Simulation summary

Calculations on V6WFe (P4/mmm) with DFT-LDA yield an electronic DOS in a window of about ±0.2 eV centered on the Fermi energy of 0.992 states/eV per atom.
With r²SCAN, we obtain for La2Sc3GaN6 (Pm) an electron band mass of 0.30 mₑ.
With SevenNet-l3i5 (machine-learned potential), we obtain for Fe2RhCo2NiGa2 (P-4m2) an elastic modulus C44 of 74.99 GPa, a ν_VRH of 0.420, a polycrystalline P-wave velocity of 5.133 km/s, a polycrystalline transverse sound velocity of 1.903 km/s and a Debye temperature from elastic wave velocities of 277.5 K.
With r²SCAN+D3(BJ), we obtain for niobium(V) oxide (P-1) (P = 12 GPa) a computed band gap of 2.60 eV. In experiments on Nb2O5 (amorphous) at ambient pressure, the band gap is 3.4 eV.
With r²SCAN+rVV10, we obtain for Al₂InAs₃ (Cmc2₁) (uniaxial ε_[001] = +1.5%, ε⊥ = 0) a computed band gap of 1.54 eV.
Calculations on RuCu3Al4 (P4/mmm) with GGA-PBEsol yield an electronic DOS in a window of about ±0.2 eV centered on the Fermi energy of 0.362 states/eV per atom, a shear modulus (VRH average) of 57.11 GPa, a VRH-averaged elastic modulus E of 152.3 GPa, an elastic modulus C11 of 263.9 GPa, an elastic modulus C12 of 54.31 GPa and an elastic modulus C13 of 138.9 GPa.
With HSE, we obtain for Ag₂B₂S₂TeSe (C2) an average volume per atom of 18.5 A^3/atom.
Calculations on WMo3Se8 (P-6m2) (-3% biaxial strain in the (0001) plane) with GFN1-xTB (tight binding) (remark: doubtful: it relaxed to a cell whose proportions differ from the given one's by over 8%) yield an orientationally averaged effective hole mass (harmonic average) of 1.120 mₑ, a strain energy per atom of 19.25 meV atom⁻¹ and an average in-plane stress (tensile positive) of -5.446 GPa.